Calculated properties

Q: What does LDA on r2SCAN+rVV10 geometries give for a free-standing (112) film of 6 cation layers cut from anatase (I41/amd) TiO2 (with 4 H2O taken up on each face per 29 Å² cell) (remark: the same calculation in r2SCAN+rVV10 missed its lab check)?
A: The surface energy (mean of both faces, relative to the crystal and free H2O at 0 K) is -1.60 J/m² and the energy change from the bare film (per H2O taken up, negative if favorable) is -1.223 eV.

Q: What does rev-vdW-DF2 give for the dissociation of adsorbed BHF2 into adsorbed BF2 and H on Mo(110) (remark: this method missed its lab check)?
A: The activation barrier from the adsorbed reactant is 0.19 eV and the energy of the transition state relative to the gas-phase reactant is -0.97 eV.